DFT results

* Tl2NaRhF6 (space group Fm-3m, cubic): DFT (PBEsol) (remark: without LO-TO splitting) top zone-centre optical mode 536 cm⁻¹
* InAl<sub>7</sub>N<sub>5</sub>AsP<sub>2</sub> (space group Pm): PET-OMAD-S (machine-learned potential) (remark: without LO-TO splitting) top zone-centre optical mode 720 cm⁻¹
* Hg<sub>2</sub>Zn<sub>2</sub>STe<sub>3</sub> (space group Pm): PET-OMat-S (machine-learned potential) (remark: without LO-TO splitting) top zone-centre optical mode 221 cm⁻¹
* CaSn<sub>2</sub> (space group P-3m1): vdW-DF2 (remark: without LO-TO splitting) top zone-centre optical mode 135 cm⁻¹